At the PBE0-D3(BJ)//ωB97X-D3(BJ) level, the gas-phase dissociative electron attachment e⁻ + Ru(allyl)(CO)3 → Ru(CO)3 + allyl⁻ (remark: not checked against measurements) shows a 0 K thermochemical limit for the reaction of 2.18 eV. According to PBE0-D3(BJ)//ωB97X-D3(BJ), the gas-phase DI channel e⁻ + CHF$_2$I → 2e⁻ + CHFI⁺ + F has a 0 K thermochemical limit for the reaction of 13.01 eV. According to PBE0-D3(BJ)//ωB97X-D3(BJ), the gas-phase ion-pair formation e⁻ + La(iPr-fmd)2 → La(iPr-fmd)⁺ (rearranged) + iPr-fmd⁻ + e⁻ (iPr-fmd: N,N'-diisopropylformamidinato) (remark: not checked against measurements) has a 0 K thermochemical limit for the reaction of 7.28 eV. At the r²SCAN-D4//ωB97X-D3(BJ) level, dissociative electron ionisation of isolated Ta(CF$_3$)F$_4$ to Ta(CF$_3$)F$_3$⁺ + F + 2e⁻ (cation rearranged) (remark: not checked against measurements) shows a 0 K thermochemical limit for the reaction of 12.79 eV. According to CCSD(T)//ωB97X-D3(BJ), electron-attachment-induced NH$_2$ loss from gas-phase ZrCl$_3$(NH$_2$) giving ZrCl$_3$⁻ (remark: not checked against measurements; a ground state's spin is unsure) has a 0 K thermochemical limit for the reaction of 2.82 eV. At the PBE0-D3(BJ)//ωB97X-D3(BJ) level, the gas-phase dissociative ionization e⁻ + Ir(PMe3) → Ir⁺ + PMe3 + 2 e⁻ (remark: not checked against measurements; a ground state's spin is unsure) shows a 0 K thermochemical limit for the reaction of 11.59 eV. According to B2GP-PLYP-D3(BJ)//ωB97X-D3(BJ), the electron-attachment-induced cleavage of vapor-phase WSF$_4$ into neutral WF$_4$ and the atomic sulfur anion (remark: not checked against measurements) has a 0 K thermochemical limit for the reaction of 3.13 eV. According to CCSD(T)//ωB97X-D3(BJ), the gas-phase dissociative ionization e⁻ + tBu → CMe2 + CH3⁺ + 2 e⁻ (parent molecule: tert-butyl radical) (remark: not checked against measurements; a ground state's spin is unsure) has a 0 K thermochemical limit for the reaction of 13.80 eV. At the CCSD(T)//ωB97X-D3(BJ) level, the gas-phase dissociative electron attachment e⁻ + n-C6H14 → CH3CH2CH2CH2CH2⁻ + CH3 (parent molecule: hexane) (remark: not checked against measurements) shows a 0 K thermochemical limit for the reaction of 3.76 eV. At the PBE0-D3(BJ)//ωB97X-D3(BJ) level, the gas-phase dissociative electron attachment e⁻ + BCl2(NMe2) → BCl(NMe2)⁻ + Cl (remark: not checked against measurements) shows a 0 K thermochemical limit for the reaction of 4.68 eV. According to ωB97M-V//ωB97X-D3(BJ), the gas-phase dissociative ionization e⁻ + MoCpH(CO)3 → MoCp(CO)3⁺ + H + 2 e⁻ (remark: not checked against measurements) has a 0 K thermochemical limit for the reaction of 9.98 eV. According to B2GP-PLYP-D3(BJ)//ωB97X-D3(BJ), electron-attachment-induced PF$_3$ loss from gas-phase Ru(CO)$_4$(PF$_3$) giving Ru(CO)$_4$⁻ (remark: not checked against measurements) has a 0 K thermochemical limit for the reaction of -0.38 eV. At the ωB97M-V//ωB97X-D3(BJ) level, the gas-phase electron-impact dissociative ionization SnF(OH)$_2$ + e⁻ → OH⁺ + SnF(OH) + 2e⁻ (remark: not checked against measurements) shows a 0 K thermochemical limit for the reaction of 14.62 eV. At the r²SCAN-D4//ωB97X-D3(BJ) level, the gas-phase dissociative electron attachment e⁻ + SnPhCl3 → SnPhCl2⁻ + Cl (remark: not checked against measurements) shows a 0 K thermochemical limit for the reaction of 0.49 eV. According to PBE0-D3(BJ)//ωB97X-D3(BJ), the gas-phase dissociative ionization e⁻ + Si(nPr)(OMe)2 → Si(OMe)2 + nPr⁺ (rearranged) + 2 e⁻ (remark: not checked against measurements) has a 0 K thermochemical limit for the reaction of 8.85 eV. At the PBE0-D3(BJ)//ωB97X-D3(BJ) level, the gas-phase dissociative electron attachment e⁻ + HfCl2(NEtMe) → HfCl(NEtMe)⁻ + Cl (remark: not checked against measurements) shows a 0 K thermochemical limit for the reaction of 4.69 eV. According to B2GP-PLYP-D3(BJ)//ωB97X-D3(BJ), the gas-phase dissociative ionization e⁻ + Fe(C2H4)(CO)4 → Fe(C2H4)(CO)3 + CO⁺ + 2 e⁻ (remark: not checked against measurements; the double hybrid and the other functionals disagree; a ground state's spin is unsure; spin-contaminated) has a 0 K thermochemical limit for the reaction of 17.43 eV. According to ωB97M-V//ωB97X-D3(BJ), the electron-attachment-induced cleavage of vapor-phase IrFCl into neutral IrCl and the atomic fluorine anion (remark: not checked against measurements) has a 0 K thermochemical limit for the reaction of 1.29 eV. According to B2GP-PLYP-D3(BJ)//ωB97X-D3(BJ), the gas-phase dissociative electron attachment e⁻ + GaH2(SiMe3) → GaH2 + SiMe3⁻ (remark: not checked against measurements) has a 0 K thermochemical limit for the reaction of 2.20 eV. According to PBE0-D3(BJ)//ωB97X-D3(BJ), dissociative electron attachment to gas-phase ZnCl$_2$(NH$_3$) giving ZnCl(NH$_3$)⁻ (a weakly bound complex of fragments) + Cl (remark: not checked against measurements) has a 0 K thermochemical limit for the reaction of 2.85 eV. At the B2GP-PLYP-D3(BJ)//ωB97X-D3(BJ) level, the production of NH$_2$⁻ plus TaCl by dissociative attachment of a free electron to vapor-phase TaCl(NH$_2$) (remark: not checked against measurements; a ground state's spin is unsure; spin-contaminated) shows a 0 K thermochemical limit for the reaction of 4.03 eV. At the ωB97M-V//ωB97X-D3(BJ) level, the gas-phase dissociative ionization e⁻ + SiMe2Cl → SiMeCl + CH3⁺ + 2 e⁻ (remark: not checked against measurements) shows a 0 K thermochemical limit for the reaction of 12.01 eV. According to B2GP-PLYP-D3(BJ)//ωB97X-D3(BJ), the gas-phase dissociative ionization e⁻ + SiH2(OMe) → SiH(OMe) + H⁺ + 2 e⁻ (remark: not checked against measurements) has a 0 K thermochemical limit for the reaction of 15.89 eV. According to B2GP-PLYP-D3(BJ)//ωB97X-D3(BJ), the electron-attachment-induced cleavage of vapor-phase CHF$_2$CF$_2$ into neutral CHF$_2$CF and the atomic fluorine anion (parent molecule: 1,1,2,2-tetrafluoroethyl radical) (remark: not checked against measurements) has a 0 K thermochemical limit for the reaction of 1.47 eV.